First-principles data

- (0001) face of beta-Si₃N₄ with surface densities of 6.0 nm⁻² F and 6.0 nm⁻² NH, Hf atom (bonded to 4 Br, and to F of the surface) of intact adsorbed HfBr4, adsorbate coverage of 0.67 per nm²: r²SCAN+rVV10 Hf-Br bond length (min) 2.45 Å, longest Hf-Br bond distance 2.49 Å, Hf–F bond length to the surface 2.48 Å, vertical offset Δz from the highest non-H atom of the pre-adsorption surface 2.5 Å